Simulation summary

| Compound | Symmetry | Case | Theory | Remark | Result |
|---|---|---|---|---|---|
| tetragonal In<sub>3</sub>ScS<sub>6</sub> | I4<sub>1</sub>/amd | - | r2SCAN | - | electronic dielectric constant 6.43; lowest optical phonon frequency 40 cm-1; frequency of the highest optical mode at the Γ point (LO–TO splitting included) 373 cm-1; maximum refractive index n over all polarization directions 2.54; average Born effective charge of In 3.39 e |
| cubic VMg<sub>6</sub>O<sub>8</sub> | Fm-3m | - | r2SCAN | - | net spin moment 0.00 Bohr magnetons per atom |
| tetragonal Nb<sub>3</sub>Si<sub>2</sub> | P4/mbm | (201) surface plane | r2SCAN | - | surface energy γ 2.18 J/m2 |
| tetragonal AlZnBS<sub>4</sub> | I-4 | (102) surface plane | r2SCAN | - | surface energy γ 0.61 J/m2 |
| tetragonal Co<sub>5</sub>TiSc<sub>2</sub>B<sub>2</sub> | P4/mbm | - | r2SCAN+rVV10 | - | second-highest principal plasma energy divided by the highest 0.29; solar absorptivity of a planar surface 47 %; light transmittance τ<sub>v</sub> of a layer of thickness 10 nm under daylight illumination 21 %; plasmonic quality factor −ε<sub>1</sub>/ε<sub>2</sub> at 633 nm 0.00; R(633 nm) 50 %; reflectance contrast between polarisations at 633 nm 2 points |
| TlFeMo2O8 | P-3 | - | r2SCAN+U | without LO-TO splitting | maximum zone-center phonon frequency (no LO-TO splitting) 971 cm-1 |
| hexagonal In<sub>2</sub>SrP<sub>2</sub> | P6<sub>3</sub>/mmc | - | r2SCAN | - | bulk elastic modulus 57 GPa |
| monoclinic LiGe<sub>3</sub>SbTe<sub>5</sub> | Cm | - | r2SCAN | - | net spin moment 0.00 Bohr magnetons per atom |
| trirutile-type nickel tantalate | - | - | r2SCAN | - | net spin moment 0.00 Bohr magnetons per atom |
| Fe2O(SO4)2 | C2/m | (110) surface | r2SCAN+U | - | surface energy γ 0.58 J/m2 |
| α-ThSi2-type LaSi2 | I41/amd | - | r2SCAN | - | mean atomic volume 21.9 Å^3/atom |
| rhombohedral TiHfC<sub>2</sub> | R-3m | - | Eliashberg theory (on r2SCAN's linear response, with PBEsol's spin-orbit correction) | - | r2SCAN electronic specific heat coefficient γ, including any spin-orbit correction 1.34 mJ/(mol K²); anisotropic Eliashberg T<sub>c</sub> (r2SCAN, with any spin-orbit correction) 0.0 K; electron-phonon interaction constant λ 0.21; T<sub>c</sub> from the isotropic Eliashberg equations using r2SCAN with any SOC correction applied 0.0 K; r2SCAN λ⟨ω²⟩ with spin-orbit correction where applied 582 meV²; logarithmic average phonon frequency ω<sub>log</sub> 42.6 meV |
| orthorhombic magnesium chromate | Cmcm | - | r2SCAN | - | LTC in the direction of easiest heat flow at 300 K from the phonon Boltzmann equation at the r2SCAN level 13.33 W/m-K; proportion of κ<sub>lat</sub> remaining with grain-boundary scattering in 50 nm grains at 300 K (r²SCAN meta-GGA) 63.3 % |
| BaCaMgSb2 | Cmc21 | - | r2SCAN+rVV10 | - | E<sub>form</sub> -1.16 eV per atom |
| orthorhombic trimanganese carbide | Pnma | - | r2SCAN | - | mean atomic volume 10.7 Å^3/atom |
| hexagonal AlYCO | P6<sub>3</sub>mc | - | PBEsol, with HSE06's band energies | - | weighted mobility of holes 76 cm2/V·s; μ<sub>h</sub> ⊥ c (tetragonal, trigonal or hexagonal) 55 cm2/V·s |
| tetragonal Ga<sub>2</sub>MgGeN<sub>4</sub> | I-42m | - | r2SCAN | - | r2SCAN electronic dielectric constant 5.13 |
| orthorhombic GaY<sub>2</sub>S | Cmcm | (010) surface plane | r2SCAN+rVV10 | - | surface energy γ 0.91 J/m2 |
| tetragonal Zr<sub>2</sub>BiO<sub>2</sub> | I4/mmm | - | the bands' velocities (r2SCAN, with PBEsol's spin-orbit correction) | - | plasma frequency (r2SCAN, with any SOC correction) 2.83 eV |
| GeAs3Se6 | R3 | - | r2SCAN, for the best-conducting or the mean polarisation | - | photon energy at which the interband ε<sub>2</sub> reaches 1 for the best-conducting or the mean polarization 0.43 eV |
| monoclinic SnHfO<sub>4</sub> | P2/c | - | a fit to the RPA's screening (on r2SCAN's bands) | - | inverse screening length 1.46 Å⁻¹ |
| rhombohedral K<sub>12</sub>Rb<sub>2</sub>Se<sub>7</sub> | R-3 | temperature: 300 | Boltzmann equation in r2SCAN | - | orientation-averaged phonon thermal conductivity at 300 K from r²SCAN Boltzmann transport calculations 1.56 W/m-K; r2SCAN phonon thermal conductivity κ<sub>ph</sub> in the direction of poorest heat conduction at 300 K 1.56 W/m-K; lattice thermal conductivity anisotropy ratio κ<sub>max</sub>/κ<sub>min</sub> at 300 K (BTE, r2SCAN) 1.01; mean relative spectral width of the phonon modes at 300 K from Boltzmann transport theory at the r²SCAN level 2.75 % |
| tondiite Cu<sub>3</sub>MgO<sub>6</sub>H<sub>6</sub>Cl<sub>2</sub> | - | temperature: 300 | HSE06 | - | relative contribution of four-phonon processes to the scattering of heat-carrying modes at 300 K, from the Boltzmann transport equation with HSE06 16.2 %; thermal-conductivity-weighted median phonon mean free path at 300 K from HSE06 BTE calculations 32.7 nm; HSE06 isotope effect P = κ<sub>pure</sub>/κ<sub>nat</sub> − 1 on the lattice thermal conductivity at 300 K 1.7 % |
| orthorhombic Cu<sub>3</sub>Er<sub>2</sub>RbS<sub>5</sub> | Cmcm | - | an optimally tuned hybrid | 4f levels left out | computed E<sub>g</sub> 2.89 eV |